DFT results

formula; system; theory; remark; result
uncoated NiAl(110) substrate; ordered monolayer of the alkyne C6H10 (R-C≡CH → RCC* + ½ H2, R = butyl), coverage 4.33 molecules nm⁻², 1 per surface cell; rev-vdW-DF2; -; "number of gauche defects in the tails 0 per cell; mean count of surface attachment bonds 6 per molecule; bond length ⟨r(C_mol–Al_surf)⟩ 2.04 Å; bond length ⟨r(C_mol–Ni_surf)⟩ 2.09 Å"
clean (101) facet of anatase-phase TiO2; ordered monolayer of the phosphonic acid C6H6F9O3P (R-PO(OH)2 → RPO3H* + H*, R = 1H,1H,2H,2H-perfluorohexyl, H* on a surface anion), coverage 2.58 molecules nm⁻², 1 per surface cell; rev-vdW-DF2; -; "number of gauche defects in the tails 0 per cell; mean count of surface attachment bonds 2 per molecule; bond length ⟨r(O_mol–Ti_surf)⟩ 2.04 Å"
clean Ir(111); ordered monolayer of the carboxylic acid C13H26O2 (R-COOH → RCOO* + ½ H2, R = dodecyl), coverage 4.49 molecules nm⁻², 2 per surface cell; rev-vdW-DF2; -; "number of gauche defects in the tails 0 per cell; mean count of surface attachment bonds 2 per molecule; bond length ⟨r(O_mol–Ir_surf)⟩ 2.11 Å"
bare RuAl(110); ordered monolayer of the alcohol C8H18O (R-OH → RO* + ½ H2, R = octyl), 3.99 molecules per nm², 1 per cell; rev-vdW-DF2; r2SCAN+rVV10's magnetism here may be an artefact; "number of gauche defects in the tails 0 per cell; mean count of surface attachment bonds 3 per molecule; bond length ⟨r(O_mol–Al_surf)⟩ 2.00 Å; O(molecule)–Ru(surface) bond length 2.35 Å"
uncoated ZrN(100) substrate; ordered monolayer of the phosphonic acid C4H11O3P (R-PO(OH)2 → RPO3H* + ½ H2, R = butyl), coverage 4.77 molecules nm⁻², 1 per surface cell; rev-vdW-DF2; -; "number of gauche defects in the tails 0 per cell; mean count of surface attachment bonds 2 per molecule; bond length ⟨r(O_mol–Zr_surf)⟩ 2.20 Å"